First-principles data

ZnPt2Rh (space group #65) / PET-OMat-S (machine-learned potential) / ΔEf -0.31 eV/atom
CdPtY2 (space group #225) / mBEEF / ΔEf -0.84 eV/atom
InAl2SbAs2 (space group Immm) / DFT-PBEsol / ΔEf -0.07 eV/atom
SiGeO4 (space group P21212) / DFT-r2SCAN / ΔEf -2.28 eV/atom
Ga2SeS (space group #10) / revTPSS (remark: doubtful: it includes the strain energy of another functional's geometry) / ΔEf -0.51 eV/atom
Cu2CdGeS2Te2 (space group Fmm2) / DFT-HSE06 / ΔEf -0.37 eV/atom
AgCs2As (space group #63) / DFT-r2SCAN / ΔEf -0.49 eV/atom
AgCuSr (space group #187) / DFT-r2SCAN / ΔEf -0.14 eV/atom